DFT results

Formula; Space group; Theory; Average volume per atom [Å³ per atom]
WMoSi; F-43m, cubic; RPBE; 18.1
TaWMoP3; P3m1, trigonal; PET-OMat-S (machine-learned potential); 15.0